PBEsol gives platinum cluster containing 5 atoms, supported on rhodium(111) (lowest heaped or upright form) a smallest Pt-Pt separation within the cluster of 2.59 angstrom, a d$_{min}$ to surface Rh of 2.54 angstrom, a Bader charge transfer from the cluster to the support (positive when the cluster loses electrons) of -0.52 e, a Σm_Hirshfeld over the cluster atoms (spin only) of 0.0 μ_B and a binding energy of the cluster to the surface, relative to the free cluster in the same frozen geometry (positive if bound) of 12.15 eV.
r2SCAN+rVV10 predicts that a 6-atom platinum nucleus on the surface of monolayer MoTe$_2$ (lowest flat-lying form) (remark: the flat form isn't level) has a smallest Pt-Pt separation within the cluster of 2.57 angstrom, a d$_{min}$ to surface Te of 2.49 angstrom, a Bader charge transfer from the cluster to the support (positive when the cluster loses electrons) of -1.74 e, a Σm_Hirshfeld over the cluster atoms (spin only) of 0.0 μ_B and a binding energy of the cluster to the surface, relative to the free cluster in the same frozen geometry (positive if bound) of 7.33 eV.